Calculated properties

aqueous cleavage of the Si-H bond of Si(SiH3)(CH3)(OH)-H (a cluster model of silicon with carbon) by water, 3 additional explicit water molecules, pure water, associative mechanism
functional: ωB97M-V/SMD//B3LYP-D4
remark: this method missed its lab check
gas-phase electronic part of the Gibbs energy barrier at 25 °C: 133.0 kJ/mol
continuum solvation part of the Gibbs energy barrier at 25 °C: -52.6 kJ/mol
zero-point part of the Gibbs energy barrier at 25 °C: -5.9 kJ/mol
thermal enthalpy part of the Gibbs energy barrier at 25 °C: -3.6 kJ/mol
entropic (-TΔS) part of the Gibbs energy barrier at 25 °C: 49.2 kJ/mol

F⁻-mediated splitting of Si(OH)₃-OSiH₃ (SiO₂ model cluster) at its Si–O bond under aqueous conditions, 1 further explicit water, etchant at 1 mol/L, associative path
functional: ωB97M-V/SMD//B3LYP-D4
remark: this method missed its lab check; with so few waters the separated reactants lie too high, so the etchant seems too reactive
gas-phase electronic part of the Gibbs energy barrier at 25 °C: 15.0 kJ/mol
continuum solvation part of the Gibbs energy barrier at 25 °C: 25.6 kJ/mol
zero-point part of the Gibbs energy barrier at 25 °C: -3.4 kJ/mol
thermal enthalpy part of the Gibbs energy barrier at 25 °C: -2.5 kJ/mol
entropic (-TΔS) part of the Gibbs energy barrier at 25 °C: 5.1 kJ/mol

NH₃-assisted Ta-O hydrolysis step in aqueous etching of Ta₂O₅ (modeled by the TaO(OH)₂-OTaO(OH)₂ cluster), hydrolysis in 1 M etchant with 3 extra explicit solvent waters
functional: ωB97M-V/SMD//B3LYP-D4
remark: this method missed its lab check; rough, as its top isn't a saddle; the metal has fewer neighbors than in many solids, so may react far more easily than its film; the metal may hold too few waters; ωB97M-V's barriers on metals are below measured ones; forms with a further bridge, which can be much lower, were left out
gas-phase electronic part of the Gibbs energy barrier at 25 °C: 108.4 kJ/mol
continuum solvation part of the Gibbs energy barrier at 25 °C: -50.0 kJ/mol
zero-point part of the Gibbs energy barrier at 25 °C: 3.9 kJ/mol
thermal enthalpy part of the Gibbs energy barrier at 25 °C: -3.4 kJ/mol
entropic (-TΔS) part of the Gibbs energy barrier at 25 °C: 5.6 kJ/mol

splitting of the germanium model compound Ge(OH)₃-GeH₃ at the Ge-Ge bond by the HF₂⁻ anion in water, extra explicit waters: 3, etchant: 1 M, mechanism: associative
functional: ωB97M-V/SMD//B3LYP-D4
remark: this method missed its lab check; ωB97M-V's barriers for Ge and SiGe are far above those from measured etch rates
gas-phase electronic part of the Gibbs energy barrier at 25 °C: -21.3 kJ/mol
continuum solvation part of the Gibbs energy barrier at 25 °C: 92.3 kJ/mol
zero-point part of the Gibbs energy barrier at 25 °C: 7.1 kJ/mol
thermal enthalpy part of the Gibbs energy barrier at 25 °C: -3.2 kJ/mol
entropic (-TΔS) part of the Gibbs energy barrier at 25 °C: 60.6 kJ/mol

Si-Si scission by HF(aq) (Si model cluster: Si(OH)₃-SiH₃), extra explicit waters: 3, etchant: 1 M, mechanism: associative
functional: ωB97M-V/SMD//B3LYP-D4
remark: this method missed its lab check
gas-phase electronic part of the Gibbs energy barrier at 25 °C: 68.7 kJ/mol
continuum solvation part of the Gibbs energy barrier at 25 °C: -48.1 kJ/mol
zero-point part of the Gibbs energy barrier at 25 °C: 2.8 kJ/mol
thermal enthalpy part of the Gibbs energy barrier at 25 °C: 0.3 kJ/mol
entropic (-TΔS) part of the Gibbs energy barrier at 25 °C: 47.8 kJ/mol

aqueous oxidation of the Si-Si bond of SiH(OH)-SiH2 in the ring SiH(OH)(SiH2)4 (a cluster model of amorphous silicon) by H2O2, 3 extra explicit H2O, [etchant] = 1 M, multistep oxidation pathway
functional: ωB97M-V/SMD//B3LYP-D4
remark: this method missed its lab check
gas-phase electronic part of the Gibbs energy barrier at 25 °C: 4.0 kJ/mol
continuum solvation part of the Gibbs energy barrier at 25 °C: 28.2 kJ/mol
zero-point part of the Gibbs energy barrier at 25 °C: 1.1 kJ/mol
thermal enthalpy part of the Gibbs energy barrier at 25 °C: -0.5 kJ/mol
entropic (-TΔS) part of the Gibbs energy barrier at 25 °C: 54.3 kJ/mol

acidic Sc–O hydrolysis (cluster: ScF₂(H₂O)-OSc(OH)₂(H₂O), model for: Sc₂O₃, etchant: aq. H₃O⁺), hydrolysis in 1 M etchant with 3 extra explicit solvent waters
functional: ωB97M-V/SMD//B3LYP-D4
remark: this method missed its lab check; the metal has fewer neighbors than in many solids, so may react far more easily than its film; the metal may hold too few waters; ωB97M-V's barriers on metals are below measured ones; forms with a further bridge, which can be much lower, were left out
gas-phase electronic part of the Gibbs energy barrier at 25 °C: 58.3 kJ/mol
continuum solvation part of the Gibbs energy barrier at 25 °C: -6.8 kJ/mol
zero-point part of the Gibbs energy barrier at 25 °C: 0.9 kJ/mol
thermal enthalpy part of the Gibbs energy barrier at 25 °C: -5.5 kJ/mol
entropic (-TΔS) part of the Gibbs energy barrier at 25 °C: 10.6 kJ/mol

H₃O⁺-assisted aqueous reaction of HF with the low-k SiOCH model cluster Si(CH₃)(OH)₂-OH that breaks the Si–O bond, 1 M pre-complexed etchant, +3 explicit H2O, associative route
functional: ωB97M-V/SMD//B3LYP-D4
remark: this method missed its lab check
gas-phase electronic part of the Gibbs energy barrier at 25 °C: -51.0 kJ/mol
continuum solvation part of the Gibbs energy barrier at 25 °C: 47.2 kJ/mol
zero-point part of the Gibbs energy barrier at 25 °C: 13.4 kJ/mol
thermal enthalpy part of the Gibbs energy barrier at 25 °C: -2.8 kJ/mol
entropic (-TΔS) part of the Gibbs energy barrier at 25 °C: 58.1 kJ/mol

cleavage of the Si–C bond in Si(OH)₂F-CH₂SiH₃ (model cluster for SiC or SiCO) by aqueous F⁻, extra explicit waters: 3, etchant: 1 M, mechanism: associative
functional: ωB97M-V/SMD//B3LYP-D4
remark: this method missed its lab check
gas-phase electronic part of the Gibbs energy barrier at 25 °C: -22.6 kJ/mol
continuum solvation part of the Gibbs energy barrier at 25 °C: 99.6 kJ/mol
zero-point part of the Gibbs energy barrier at 25 °C: 6.6 kJ/mol
thermal enthalpy part of the Gibbs energy barrier at 25 °C: -4.1 kJ/mol
entropic (-TΔS) part of the Gibbs energy barrier at 25 °C: 64.0 kJ/mol

acid hydrolysis of the Si–C bond in Si(OH)₃-CH₂SiH₃ (a cluster model of SiC or SiCO) by H₃O⁺ in aqueous solution, 3 more waters included explicitly, 1 mol dm⁻³ etchant, proceeds dissociatively
functional: ωB97M-V/SMD//B3LYP-D4
remark: this method missed its lab check; probably too high, as the hydronium must stay beside the bond
gas-phase electronic part of the Gibbs energy barrier at 25 °C: 55.4 kJ/mol
continuum solvation part of the Gibbs energy barrier at 25 °C: 44.4 kJ/mol
zero-point part of the Gibbs energy barrier at 25 °C: 4.9 kJ/mol
thermal enthalpy part of the Gibbs energy barrier at 25 °C: -5.5 kJ/mol
entropic (-TΔS) part of the Gibbs energy barrier at 25 °C: 65.1 kJ/mol

the aqueous cleavage of the Y-O bond of YCl2(H2O)-OY(OH)2(H2O) (a cluster model of Y2O3) by acid hydrolysis with H3O⁺, 3 further explicit waters, etchant at 1 mol/L, hydrolysis
functional: ωB97M-V/SMD//B3LYP-D4
remark: this method missed its lab check; the metal has fewer neighbors than in many solids, so may react far more easily than its film; the metal may hold too few waters; ωB97M-V's barriers on metals are below measured ones; forms with a further bridge, which can be much lower, were left out
gas-phase electronic part of the Gibbs energy barrier at 25 °C: 41.1 kJ/mol
continuum solvation part of the Gibbs energy barrier at 25 °C: 11.0 kJ/mol
zero-point part of the Gibbs energy barrier at 25 °C: 0.7 kJ/mol
thermal enthalpy part of the Gibbs energy barrier at 25 °C: -5.5 kJ/mol
entropic (-TΔS) part of the Gibbs energy barrier at 25 °C: 11.9 kJ/mol

aqueous oxidation of the Si-H bond of Si-H on the dimer of a nine-atom cage cut from Si(100) and capped with H (a cluster model of silicon) by H2O2, 3 extra explicit H2O, [etchant] = 1 M, multistep oxidation pathway
functional: ωB97M-V/SMD//B3LYP-D4
remark: this method missed its lab check
gas-phase electronic part of the Gibbs energy barrier at 25 °C: 62.4 kJ/mol
continuum solvation part of the Gibbs energy barrier at 25 °C: 32.5 kJ/mol
zero-point part of the Gibbs energy barrier at 25 °C: -5.4 kJ/mol
thermal enthalpy part of the Gibbs energy barrier at 25 °C: 2.2 kJ/mol
entropic (-TΔS) part of the Gibbs energy barrier at 25 °C: 47.8 kJ/mol

the aqueous cleavage of the Si-C bond of SiF3-CH3 (a cluster model of a low-k organosilicate) by two HF, 3 further explicit waters, etchant at 1 mol/L, its parts already together, associative path
functional: ωB97M-V/SMD//B3LYP-D4
remark: this method missed its lab check
gas-phase electronic part of the Gibbs energy barrier at 25 °C: 110.0 kJ/mol
continuum solvation part of the Gibbs energy barrier at 25 °C: -25.0 kJ/mol
zero-point part of the Gibbs energy barrier at 25 °C: 3.6 kJ/mol
thermal enthalpy part of the Gibbs energy barrier at 25 °C: -0.3 kJ/mol
entropic (-TΔS) part of the Gibbs energy barrier at 25 °C: 52.8 kJ/mol

wet-chemical oxidation of the silicon–germanium bond in SiH(GeH₃)(OH)–GeH₃ (SiGe cluster model) by aqueous peracetic acid, 3 extra explicit H2O, [etchant] = 1 M, multistep oxidation pathway
functional: ωB97M-V/SMD//B3LYP-D4
remark: this method missed its lab check; ωB97M-V's barriers for Ge and SiGe are far above those from measured etch rates
gas-phase electronic part of the Gibbs energy barrier at 25 °C: 26.0 kJ/mol
continuum solvation part of the Gibbs energy barrier at 25 °C: -3.2 kJ/mol
zero-point part of the Gibbs energy barrier at 25 °C: 2.9 kJ/mol
thermal enthalpy part of the Gibbs energy barrier at 25 °C: 2.3 kJ/mol
entropic (-TΔS) part of the Gibbs energy barrier at 25 °C: 49.6 kJ/mol

the aqueous oxidation of the Si-H bond of Si(GeH3)(SiH3)2-H (a cluster model of SiGe) by HO2⁻, 3 further explicit waters, etchant at 1 mol/L, multistep oxidation
functional: ωB97M-V/SMD//B3LYP-D4
remark: this method missed its lab check; probably too high, as this functional overestimates saddles with a long O-O bond
gas-phase electronic part of the Gibbs energy barrier at 25 °C: -40.1 kJ/mol
continuum solvation part of the Gibbs energy barrier at 25 °C: 85.4 kJ/mol
zero-point part of the Gibbs energy barrier at 25 °C: -1.7 kJ/mol
thermal enthalpy part of the Gibbs energy barrier at 25 °C: 3.1 kJ/mol
entropic (-TΔS) part of the Gibbs energy barrier at 25 °C: 47.4 kJ/mol

peracetic acid (PAA) oxidation of the Si–Si bond of the Si model cluster SiHF₂–SiH₃ in aqueous solution, 3 extra explicit H2O, [etchant] = 1 M, multistep oxidation pathway
functional: ωB97M-V/SMD//B3LYP-D4
remark: this method missed its lab check
gas-phase electronic part of the Gibbs energy barrier at 25 °C: 73.5 kJ/mol
continuum solvation part of the Gibbs energy barrier at 25 °C: -69.2 kJ/mol
zero-point part of the Gibbs energy barrier at 25 °C: 2.1 kJ/mol
thermal enthalpy part of the Gibbs energy barrier at 25 °C: 1.0 kJ/mol
entropic (-TΔS) part of the Gibbs energy barrier at 25 °C: 49.7 kJ/mol

neutral aqueous hydrolysis of Si(OSiH₃)F₂–OSiH₃ (a cluster mimicking SiO₂) at the Si–O bond, 3 additional explicit water molecules, pure water, associative mechanism
functional: ωB97M-V/SMD//B3LYP-D4
remark: this method missed its lab check
gas-phase electronic part of the Gibbs energy barrier at 25 °C: 2.9 kJ/mol
continuum solvation part of the Gibbs energy barrier at 25 °C: -15.3 kJ/mol
zero-point part of the Gibbs energy barrier at 25 °C: 6.4 kJ/mol
thermal enthalpy part of the Gibbs energy barrier at 25 °C: -1.7 kJ/mol
entropic (-TΔS) part of the Gibbs energy barrier at 25 °C: 50.9 kJ/mol

the aqueous cleavage of the Si-C bond of Si(OH)3-CH2SiH3 (a cluster model of SiC or SiCO) by water (helped by NH3), 3 further explicit waters, etchant at 1 mol/L, associative path
functional: ωB97M-V/SMD//B3LYP-D4
remark: this method missed its lab check
gas-phase electronic part of the Gibbs energy barrier at 25 °C: 124.0 kJ/mol
continuum solvation part of the Gibbs energy barrier at 25 °C: -58.4 kJ/mol
zero-point part of the Gibbs energy barrier at 25 °C: 11.8 kJ/mol
thermal enthalpy part of the Gibbs energy barrier at 25 °C: -3.1 kJ/mol
entropic (-TΔS) part of the Gibbs energy barrier at 25 °C: 60.3 kJ/mol

H₂SO₄-assisted Si-O hydrolysis step in aqueous etching of SiO₂ (modeled by the Si(OSiH₃)(OH)₂-OSiH₃ cluster), 1 M pre-complexed etchant, +3 explicit H2O, associative route
functional: ωB97M-V/SMD//B3LYP-D4
remark: this method missed its lab check
gas-phase electronic part of the Gibbs energy barrier at 25 °C: 37.3 kJ/mol
continuum solvation part of the Gibbs energy barrier at 25 °C: -25.5 kJ/mol
zero-point part of the Gibbs energy barrier at 25 °C: 0.5 kJ/mol
thermal enthalpy part of the Gibbs energy barrier at 25 °C: -2.4 kJ/mol
entropic (-TΔS) part of the Gibbs energy barrier at 25 °C: 63.0 kJ/mol

aqueous cleavage of the Al-O bond of Al(OH)2(H2O)-OSi(OH)3 (a cluster model of a silicate of Al) by water, 3 extra explicit H2O, pure water, hydrolysis reaction
functional: ωB97M-V/SMD//B3LYP-D4
remark: this method missed its lab check; the metal has fewer neighbors than in many solids, so may react far more easily than its film; the metal may hold too few waters; ωB97M-V's barriers on metals are below measured ones; forms with a further bridge, which can be much lower, were left out
gas-phase electronic part of the Gibbs energy barrier at 25 °C: 49.2 kJ/mol
continuum solvation part of the Gibbs energy barrier at 25 °C: -4.8 kJ/mol
zero-point part of the Gibbs energy barrier at 25 °C: -4.4 kJ/mol
thermal enthalpy part of the Gibbs energy barrier at 25 °C: -1.2 kJ/mol
entropic (-TΔS) part of the Gibbs energy barrier at 25 °C: 1.9 kJ/mol

Sn-O bond breaking by HF(aq) in SnO₂ modeled as a Sn(OH)₃-OSn(OH)₃ cluster, pathway with the entering group first bound to the metal, at 1 M etchant with 2 more explicit waters
functional: ωB97M-V/SMD//B3LYP-D4
remark: this method missed its lab check; the metal has fewer neighbors than in many solids, so may react far more easily than its film; the metal may hold too few waters; ωB97M-V's barriers on metals are below measured ones; forms with a further bridge, which can be much lower, were left out
gas-phase electronic part of the Gibbs energy barrier at 25 °C: 7.7 kJ/mol
continuum solvation part of the Gibbs energy barrier at 25 °C: 35.1 kJ/mol
zero-point part of the Gibbs energy barrier at 25 °C: -1.5 kJ/mol
thermal enthalpy part of the Gibbs energy barrier at 25 °C: -1.8 kJ/mol
entropic (-TΔS) part of the Gibbs energy barrier at 25 °C: 3.9 kJ/mol

aqueous oxidation of the Si-C bond of Si(OH)3-CH2SiH3 (a cluster model of SiC or SiCO) by H2SO5, extra explicit H2O: 3, etchant: 1 M and preassociated, oxidation: multistep
functional: ωB97M-V/SMD//B3LYP-D4
remark: this method missed its lab check; probably too high, as this functional overestimates saddles with a long O-O bond
gas-phase electronic part of the Gibbs energy barrier at 25 °C: 22.0 kJ/mol
continuum solvation part of the Gibbs energy barrier at 25 °C: 63.9 kJ/mol
zero-point part of the Gibbs energy barrier at 25 °C: 6.3 kJ/mol
thermal enthalpy part of the Gibbs energy barrier at 25 °C: -1.7 kJ/mol
entropic (-TΔS) part of the Gibbs energy barrier at 25 °C: 58.1 kJ/mol

silicon–hydrogen bond cleavage by the OH⁻ ion in water for silicon modeled as a Si(SiH₃)F₂-H cluster, extra explicit waters: 3, etchant: 1 M, mechanism: associative
functional: ωB97M-V/SMD//B3LYP-D4
remark: this method missed its lab check
gas-phase electronic part of the Gibbs energy barrier at 25 °C: 76.0 kJ/mol
continuum solvation part of the Gibbs energy barrier at 25 °C: 17.6 kJ/mol
zero-point part of the Gibbs energy barrier at 25 °C: -16.6 kJ/mol
thermal enthalpy part of the Gibbs energy barrier at 25 °C: -2.6 kJ/mol
entropic (-TΔS) part of the Gibbs energy barrier at 25 °C: 3.3 kJ/mol

the aqueous cleavage of the Si-O bond of Si(OH)2F-OSi(OH)3 (a cluster model of SiO2) by OH⁻, 1 further explicit water, etchant at 1 mol/L, associative path
functional: ωB97M-V/SMD//B3LYP-D4
remark: this method missed its lab check; with so few waters the separated reactants lie too high, so the etchant seems too reactive
gas-phase electronic part of the Gibbs energy barrier at 25 °C: 56.3 kJ/mol
continuum solvation part of the Gibbs energy barrier at 25 °C: -12.8 kJ/mol
zero-point part of the Gibbs energy barrier at 25 °C: -2.9 kJ/mol
thermal enthalpy part of the Gibbs energy barrier at 25 °C: 0.0 kJ/mol
entropic (-TΔS) part of the Gibbs energy barrier at 25 °C: -1.2 kJ/mol